Task: estimate the DFT (PBE) result for TaVO4 (space group Cmmm, No. 65) (+1.6% (001) biaxial strain, out-of-plane dimension fixed).
Answer: density of states at the Fermi level 0.424 states/eV per atom, spin polarization near EF 98.21 %, largest on-site spin moment 1.779 μ_B, strain energy 7.076 meV/atom and mean in-plane normal stress in the tension-positive convention 6.572 GPa

Q: What does DFT (PBE) give for TiN (space group P6_3/mmc, No. 194) (at the lattice parameters of MoN)?
A: The density of states at the Fermi level is 0.560 states/eV per atom, the spin polarization near EF is 16.64 % and the largest on-site spin moment is 0.334 μ_B.

Q: What does DFT (PBEsol) give for LaGa2 (space group P6/mmm)?
A: The density of states at the Fermi level is 0.529 states/eV per atom and the average band velocity magnitude at EF is 4.866 10⁵ m/s.

Task: estimate the DFT (PBEsol) result for Mg6BSi2 (space group P-62m) (on the lattice of Ti6BSi2).
Answer: density of states at the Fermi level 0.262 states/eV per atom